First-principles data

substitutional Co at the Al site of the Σ5 (310)[001] symmetric tilt grain boundary in CsCl-type RuAl (on the Al site under the strongest compression, 1 solute/0.84 nm²) was studied in DFT-r2SCAN (remark: not checked against measurements), where its segregation energy from a substitutional site in bulk RuAl (negative if bound) equals 0.22 eV.